According to HISS, an O vacancy near the interface of amorphous La2O3 on amorphous SiO2 (1.5 Å into the amorphous SiO2 from interface 2, at a site bonded to 1 La + 2 Si) (remark: one site in one model; shallow levels aren't counted; includes a wider rearrangement of the stack) has a stable charge with the Fermi level at the VBM of amorphous La2O3 of 2 e and a stable charge with the Fermi level at the CBM of amorphous La2O3 of 0.00 e. According to TASK, O vacancy in the vicinity of the a-HfO2/a-La2O3 interface (in the amorphous HfO2, 0.5 Å away from interface 1) (remark: one site in one model; shallow levels aren't counted; a lower structure may be missing) has a stable charge with the Fermi level at the VBM of amorphous La2O3 of 2 e and a stable charge with the Fermi level at the CBM of amorphous La2O3 of -2 e.